Simulation summary

Within r2SCAN on HSE06 geometries, a substitutional Rh atom in elemental silicon (charge 0, spin 1/2, about C3v symmetry, nucleus: Si with 4 Si at 2.35 to 2.36 Å, 3.79 Å from the atom with the most spin, mean of 3 alike) (remark: sensitive to the k-mesh) is found to have an atomic spin population (Voronoi partitioning) of 0.028 electrons.